DFT results

We ran MACE-MPA-0 (machine-learned potential) on the (101) face of Cu2 Ge1 O4 in I-42m, tetragonal (d_slab = 4.1 Å) and found that its surface energy γ is 0.44 J/m².
When the (110) surface of FeCoB in Fmmm (7.2 Å film) is calculated with GGA-PBE, the surface energy γ is 2.54 J/m².
We ran PET-OMat-S (machine-learned potential) on the (001) face of Mo1 Nb1 W1 in Cmcm, orthorhombic (d_slab = 4.6 Å) and found that its surface energy γ is 2.64 J/m².
We ran GGA-PBEsol on the (11-20) surface of InGa2Al2As5 in R3m (8.2 Å film) (remark: doubtful: it includes the strain energy of another functional's geometry) and found that its surface energy γ is 0.66 J/m².
We ran GGA-PBEsol on the (001) face of trititanium pentoxide in Cmcm, orthorhombic (d_slab = 9.9 Å) and found that its surface energy γ is 1.11 J/m².
When the (111) face of L12 TiPt3 (d_slab = 13.5 Å) is calculated with GGA-PBEsol, the surface energy γ is 1.99 J/m².
When the (110) face of zinc blende gallium phosphide in F-43m, cubic (d_slab = 13.5 Å) is calculated with MS2 (remark: doubtful: it includes the strain energy of another functional's geometry), the surface energy γ is 0.89 J/m². As measured, it has a surface energy of 1.5 J/m² (single crystal, (110) face, indentation bend fracture).
We ran MACE-MPA-0 (machine-learned potential) on the (100) face of Ge2 Hf3 in P4/mbm, tetragonal (d_slab = 7.1 Å) and found that its surface energy γ is 2.00 J/m².